PtGa2Al6 [Immm]; DFT-r2SCAN; CIE 1976 lightness 81; CIELAB red-green coordinate a* -1; b* -10; chroma C* 10
C18H16CdN14O2 [P-1]; DFT-HSE06; calculated smallest direct gap 3.98 eV; calculated band-gap energy (incl. SOC) 3.98 eV